Calculations on an ordered monolayer of the aminosilane C16H34F3NSi (O-H* + R-SiMe2(NMe2) → O-SiMe2R* + HNMe2, R = 12,12,12-trifluorododecyl) on 4H-SiC(0001), with one OH on each top Si atom (2.04 × 10¹⁴ molecules/cm², 1 per cell) with rev-vdW-DF2 (remark: on the hexagonally stacked one of this polytype's two terraces; the reference surface relaxed to a lower form) yield a number of gauche bonds in the tails of 0 per cell, a mean number of bonds to the surface of 1 per molecule and a bond length from the molecule's Si to the surface's O of 1.69 Å.